| Formula | Symmetry | Functional | Remark | Al4BSb5–Al4BAs5 mixing energy (Imm2 endmembers as reference) [meV per atom] |
|---|---|---|---|---|
| Al4BSbAs4 | Imm2 | DFT-LDA | doubtful: it includes the strain energy of another functional's geometry | -26.90 |